Zr3As2P (space group No. 71)
functional: r2SCAN
ρλ along the worst axis: 26.4 ×10⁻¹⁶ Ω m²

Co2IrNb4Se12 (space group No. 12)
functional: r2SCAN+rVV10
number of electrons in occupied 3d states per Co atom: 7.8
centroid of the occupied Co 3d PDOS (EF = 0): -1.83 eV
number of electrons in occupied 5d states per Ir atom: 7.7
centroid of the occupied Ir 5d PDOS (EF = 0): -2.43 eV
number of electrons in occupied 4d states per Nb atom: 4.1
number of electrons in occupied 4p states per Se atom: 4.3